Task: estimate the HSE06 result for Nd(NH2SO3)3·2H2O (P-1) (remark: 4f levels left out).
Answer: computed smallest direct band-gap energy Eg,dir 7.53 eV